Calculated properties

Compound; Theory; Remark; Base-10 logarithm of the forward reaction rate constant in s⁻¹ at 200 °C; Base-10 logarithm of the forward reaction rate constant in s⁻¹ at 300 °C; Base-10 logarithm of the forward reaction rate constant in s⁻¹ at 400 °C; log₁₀(k_−1/s⁻¹), reverse step, per site with θ = 1 for each reacting adsorbate, T = 300 °C
formation of CH2* and an adsorbed nitrogen atom from CH2N* on silicon-terminated C49-type TiSi2(021) (Miller indices for a < c < b); harmonic transition-state theory on RPBE//rev-vdW-DF2; -; 4.5; 6.0; 7.1; 0.0
splitting of chemisorbed CH3CHC into adsorbed CH2CHC and a hydrogen adatom on Si-terminated Mo3Si(110); harmonic transition-state theory on optB88-vdW//rev-vdW-DF2; the same calculation in rev-vdW-DF2 missed its lab check on barriers; 2.8; 4.5; 5.8; 7.8